{"formula": "NbPt2S2Se4", "sg": "P3m1", "xc": "HSE06+D3(BJ)", "density of states within about 0.2 eV of the Fermi level [states/eV per atom]": 0.156}
{"formula": "hexagonal ZnAg₆Al", "sg": "P6̄m2, no. 187", "xc": "r2SCAN", "density of states within about 0.2 eV of the Fermi level [states/eV per atom]": 0.308}
{"formula": "tetragonal NbSe₄", "sg": "P4/mcc, no. 124", "xc": "HSE06", "density of states within about 0.2 eV of the Fermi level [states/eV per atom]": 0.162}
{"formula": "Nb3B4", "sg": "Immm", "xc": "r2SCAN", "density of states within about 0.2 eV of the Fermi level [states/eV per atom]": 0.284}
{"formula": "TaVN2", "sg": "Pmn21", "xc": "LAK", "density of states within about 0.2 eV of the Fermi level [states/eV per atom]": 0.409}
{"formula": "orthorhombic Ta₂Al₃", "sg": "Fdd2, no. 43", "xc": "MS2", "density of states within about 0.2 eV of the Fermi level [states/eV per atom]": 0.580}
{"formula": "cubic ordered Ge₀.₃₇₅Sn₀.₆₂₅", "sg": "P4̄3m, no. 215", "xc": "r2SCAN", "density of states within about 0.2 eV of the Fermi level [states/eV per atom]": 0.033}
{"formula": "tetragonal Ta₆IrPd", "sg": "I4/mmm, no. 139", "xc": "HSE12s", "density of states within about 0.2 eV of the Fermi level [states/eV per atom]": 0.731}
{"formula": "NbS2", "sg": "R-3m", "case": "-0.5% biaxial strain in the (0001) plane", "xc": "LDA", "density of states within about 0.2 eV of the Fermi level [states/eV per atom]": 0.612, "mean Fermi velocity [10⁵ m/s]": 4.313}
{"formula": "trigonal ZrNbCSi", "sg": "P3̄m1, no. 164", "xc": "PBEsol", "density of states within about 0.2 eV of the Fermi level [states/eV per atom]": 0.379, "shear modulus (Hill average) [GPa]": 110.4, "Young's modulus (Hill average) [GPa]": 277.0, "elastic constant C11 [GPa]": 295.4, "elastic constant C12 [GPa]": 117.1, "elastic constant C13 [GPa]": 140.1}
{"formula": "tetragonal TiVGe", "sg": "I4/mmm, no. 139", "xc": "r2SCAN", "density of states within about 0.2 eV of the Fermi level [states/eV per atom]": 0.522}
{"formula": "Pt4SiP", "sg": "R-3m", "case": "on the lattice of Rh4SiP", "xc": "r2SCAN+SOC", "density of states within about 0.2 eV of the Fermi level [states/eV per atom]": 0.631}
{"formula": "epsilon-tantalum(III) nitride", "sg": "P6̄2m, no. 189", "case": "at 2 gigapascals", "xc": "HISS", "density of states within about 0.2 eV of the Fermi level [states/eV per atom]": 0.059}
{"formula": "tetragonal BeHgPb₂As₄", "sg": "I4̄2m, no. 121", "xc": "LDA", "density of states within about 0.2 eV of the Fermi level [states/eV per atom]": 0.137}
{"formula": "orthorhombic Ga₅PN₃Sb", "sg": "Imm2, no. 44", "xc": "HSE06", "density of states within about 0.2 eV of the Fermi level [states/eV per atom]": 0.118}
{"formula": "tetragonal FeCo₂Sb", "sg": "I4/mmm, no. 139", "case": "-1% biaxial strain parallel to (001)", "xc": "PBEsol", "density of states within about 0.2 eV of the Fermi level [states/eV per atom]": 1.083, "mean Fermi velocity [10⁵ m/s]": 2.454, "spin polarisation near the Fermi level [%]": -45.69, "largest spin moment on one atom [μB]": 2.664, "energy relative to the unstrained cell [meV/atom]": 1.509, "mean in-plane stress, positive in tension [GPa]": -1.356}
{"formula": "tetragonal TaPt₈", "sg": "I4/mmm, no. 139", "xc": "vdW-DF2", "density of states within about 0.2 eV of the Fermi level [states/eV per atom]": 1.018}
{"formula": "ZrHf2Mo", "sg": "P4/mmm", "xc": "LAK", "density of states within about 0.2 eV of the Fermi level [states/eV per atom]": 1.524, "mean Fermi velocity [10⁵ m/s]": 3.017}
{"formula": "trigonal Ti₃C₂N", "sg": "P3̄m1, no. 164", "xc": "HSE06", "density of states within about 0.2 eV of the Fermi level [states/eV per atom]": 0.170}
{"formula": "AgInS2", "sg": "Pmn21", "xc": "LDA", "density of states within about 0.2 eV of the Fermi level [states/eV per atom]": 0.068}
{"formula": "In3Ga2Sb5", "sg": "R3m", "xc": "r2SCAN", "density of states within about 0.2 eV of the Fermi level [states/eV per atom]": 0.027}
{"formula": "orthorhombic TaW₃Mo₄", "sg": "Pmmm, no. 47", "case": "+1.5% biaxial strain parallel to (100)", "xc": "PBEsol", "density of states within about 0.2 eV of the Fermi level [states/eV per atom]": 0.551, "mean in-plane stress, positive in tension [GPa]": 7.979}
{"formula": "cubic Mn₂CoGa", "sg": "F4̄3m, no. 216", "case": "+2.4% biaxial strain parallel to (111), zero out-of-plane strain", "xc": "LDA", "density of states within about 0.2 eV of the Fermi level [states/eV per atom]": 0.602, "mean Fermi velocity [10⁵ m/s]": 3.448, "spin polarisation near the Fermi level [%]": -13.44, "largest spin moment on one atom [μB]": 3.588}
{"formula": "tetragonal SrMg₂Al₂", "sg": "I4/mmm, no. 139", "xc": "PBEsol", "density of states within about 0.2 eV of the Fermi level [states/eV per atom]": 0.484}
{"formula": "cubic YPd₂Ga", "sg": "Fm3̄m, no. 225", "xc": "HSE06", "density of states within about 0.2 eV of the Fermi level [states/eV per atom]": 0.413, "mean Fermi velocity [10⁵ m/s]": 8.262, "elastic constant C11 [GPa]": 140.3, "elastic constant C12 [GPa]": 99.11, "elastic constant C44 [GPa]": -24.78}
{"formula": "Ta2CrIr", "sg": "P4/mmm", "case": "at 4 GPa", "xc": "TASK", "density of states within about 0.2 eV of the Fermi level [states/eV per atom]": 0.604, "mean Fermi velocity [10⁵ m/s]": 4.239}
{"formula": "B19 VPt", "sg": "Pmma, no. 51", "xc": "r2SCAN", "remark": "doubtful: the average over energy may be far from the value at the Fermi level itself, and can even change the other way", "density of states within about 0.2 eV of the Fermi level [states/eV per atom]": 0.954}
{"formula": "tetragonal WRu", "sg": "P4₂/mmc, no. 131", "xc": "LDA", "density of states within about 0.2 eV of the Fermi level [states/eV per atom]": 1.245}
{"formula": "MoPt2-type VPt₂", "xc": "rev-vdW-DF2", "density of states within about 0.2 eV of the Fermi level [states/eV per atom]": 0.696, "mean Fermi velocity [10⁵ m/s]": 4.611}
{"formula": "rhombohedral manganese disulphide (MnS₂)", "sg": "R3̄m, no. 166", "xc": "PBEsol+SOC", "density of states within about 0.2 eV of the Fermi level [states/eV per atom]": 0.286, "largest spin moment on one atom [μB]": 2.884, "largest orbital moment on one atom, in size [μB]": 0.001, "experimental value": "MnS2 (pyrite, Pa-3): ordered moment 5 μB (for Mn)"}
{"formula": "monoclinic Sn₂TaSe₄Te₂", "sg": "C2/m, no. 12", "case": "+0.5% biaxial strain parallel to (001)", "xc": "optB86b-vdW", "density of states within about 0.2 eV of the Fermi level [states/eV per atom]": 0.505}
{"formula": "orthorhombic Ti₂RuAl", "sg": "Immm, no. 71", "xc": "MS2", "density of states within about 0.2 eV of the Fermi level [states/eV per atom]": 0.886, "mean Fermi velocity [10⁵ m/s]": 2.872}